DFT results

[r²SCAN] La2Cu4ZnSi3 in P-4m2: Zn quadrupolar coupling constant CQ (absolute value) = 5.07 MHz, highest Zn NQR frequency = 1.52 MHz
[r²SCAN] Be3F9RbZn in P-6c2: Zn quadrupolar coupling constant CQ (absolute value) = 1.01 MHz, highest Zn NQR frequency = 0.303 MHz, EFG Vzz (Be) = 0.22 ×10²¹ V/m², Be quadrupolar asymmetry parameter ηQ = 0.67, Be quadrupolar coupling constant CQ (absolute value) = 0.287 MHz, highest Be NQR frequency = 0.154 MHz
[r²SCAN] GeS4V2 in C2/m: V quadrupolar coupling constant CQ (absolute value) = 3.13 MHz, highest V NQR frequency = 0.662 MHz
[r²SCAN+rVV10] BiBr8NaSn2 in P2/m: Bi quadrupolar coupling constant CQ (absolute value) = 59.0 MHz, highest Bi NQR frequency = 9.83 MHz, EFG Vzz (Sn) = -3.53 ×10²¹ V/m², Sn quadrupolar asymmetry parameter ηQ = 0.64
[r²SCAN] CoHf2Ni6 in C2/m: Co quadrupolar coupling constant CQ (absolute value) = 3.74 MHz, highest Co NQR frequency = 0.769 MHz
[r²SCAN] CaPd4Sc2Zn in R-3m: Sc quadrupolar coupling constant CQ (absolute value) = 13.7 MHz, highest Sc NQR frequency = 2.94 MHz, EFG Vzz (Zn) = -2.97 ×10²¹ V/m², Zn quadrupolar asymmetry parameter ηQ = 0.00, Zn quadrupolar coupling constant CQ (absolute value) = 8.75 MHz, highest Zn NQR frequency = 2.63 MHz
[r²SCAN] Cu2InSr2 in Cmmm: Cu quadrupolar coupling constant CQ (absolute value) = 27.3 MHz, highest Cu NQR frequency = 13.8 MHz, EFG Vzz (In) = -7.99 ×10²¹ V/m², In quadrupolar asymmetry parameter ηQ = 0.08, In quadrupolar coupling constant CQ (absolute value) = 149 MHz, highest In NQR frequency = 24.8 MHz
[r²SCAN+U+rVV10] CoMn2O6 in C2/m: Mn quadrupolar coupling constant CQ (absolute value) = 17.2 MHz, highest Mn NQR frequency = 5.15 MHz
[r²SCAN] RbLi2F3 in I4/mmm: Li quadrupolar coupling constant CQ (absolute value) = 0.068 MHz, highest Li NQR frequency = 0.034 MHz
[r²SCAN+U] F6MgMnSn in P312: Mn quadrupolar coupling constant CQ (absolute value) = 17.8 MHz, highest Mn NQR frequency = 5.34 MHz, EFG Vzz (Sn) = -0.97 ×10²¹ V/m², Sn quadrupolar asymmetry parameter ηQ = 0.00, EFG Vzz (F) = -4.60 ×10²¹ V/m², F quadrupolar asymmetry parameter ηQ = 0.46
[r²SCAN] HfNi4Si2 in P4_2/mnm: Ni quadrupolar coupling constant CQ (absolute value) = 3.07 MHz, highest Ni NQR frequency = 1.54 MHz, EFG Vzz (Si) = -1.21 ×10²¹ V/m², Si quadrupolar asymmetry parameter ηQ = 0.27
[r²SCAN] ClMoS in F-43m: S quadrupolar coupling constant CQ (absolute value) = 6.86 MHz, highest S NQR frequency = 3.43 MHz, EFG Vzz (Cl) = -8.31 ×10²¹ V/m², Cl quadrupolar asymmetry parameter ηQ = 0.00, Cl quadrupolar coupling constant CQ (absolute value) = 16.4 MHz, highest Cl NQR frequency = 8.21 MHz
[r²SCAN] GeLaPdSi in Cmcm: Pd quadrupolar coupling constant CQ (absolute value) = 18.6 MHz, highest Pd NQR frequency = 5.48 MHz, EFG Vzz (Ge) = 8.27 ×10²¹ V/m², Ge quadrupolar asymmetry parameter ηQ = 0.55, Ge quadrupolar coupling constant CQ (absolute value) = 39.2 MHz, highest Ge NQR frequency = 6.37 MHz
[r²SCAN] InLaO6Te in P-31c: O quadrupolar coupling constant CQ (absolute value) = 6.24 MHz, highest O NQR frequency = 1.76 MHz
[r²SCAN+rVV10] AlCs2NaSb2 in Ibam: Na quadrupolar coupling constant CQ (absolute value) = 2.45 MHz, highest Na NQR frequency = 1.23 MHz, EFG Vzz (Al) = 0.131 ×10²¹ V/m², Al quadrupolar asymmetry parameter ηQ = 0.10, Al quadrupolar coupling constant CQ (absolute value) = 0.464 MHz, highest Al NQR frequency = 0.139 MHz
[r²SCAN] CuSiTi in Pnma: Cu quadrupolar coupling constant CQ (absolute value) = 5.50 MHz, highest Cu NQR frequency = 3.14 MHz, EFG Vzz (Si) = 2.48 ×10²¹ V/m², Si quadrupolar asymmetry parameter ηQ = 0.10
[r²SCAN] Ga3Ge2PtSr3 in P-62m: Ga quadrupolar coupling constant CQ (absolute value) = 25.2 MHz, highest Ga NQR frequency = 12.9 MHz, EFG Vzz (Ge) = -20.7 ×10²¹ V/m², Ge quadrupolar asymmetry parameter ηQ = 0.00, Ge quadrupolar coupling constant CQ (absolute value) = 98.3 MHz, highest Ge NQR frequency = 16.4 MHz
[r²SCAN] AlNaO8Si3 in Pc: Al quadrupolar coupling constant CQ (absolute value) = 0.955 MHz, highest Al NQR frequency = 0.271 MHz
[r²SCAN] AsBa2Cu4Sb3 in P-4m2: As quadrupolar coupling constant CQ (absolute value) = 157 MHz, highest As NQR frequency = 78.7 MHz
[r²SCAN] BaFO2Sb in Cmcm: Sb quadrupolar coupling constant CQ (absolute value) = 455 MHz, highest Sb NQR frequency = 135 MHz, EFG Vzz (O) = 6.88 ×10²¹ V/m², O quadrupolar asymmetry parameter ηQ = 0.60, O quadrupolar coupling constant CQ (absolute value) = 4.26 MHz, highest O NQR frequency = 1.20 MHz
[r²SCAN] BiGaIr2S6 in P21/m: Ga quadrupolar coupling constant CQ (absolute value) = 25.0 MHz, highest Ga NQR frequency = 14.3 MHz
[r²SCAN] Na2O8S2 in P-1: S quadrupolar coupling constant CQ (absolute value) = 12.1 MHz, highest S NQR frequency = 6.06 MHz
[r²SCAN] CaGe3Ru in I4mm: Ru quadrupolar coupling constant CQ (absolute value) = 27.7 MHz, highest Ru NQR frequency = 8.32 MHz
[r²SCAN] TiNiP2 in Pnma: Ni quadrupolar coupling constant CQ (absolute value) = 10.8 MHz, highest Ni NQR frequency = 6.05 MHz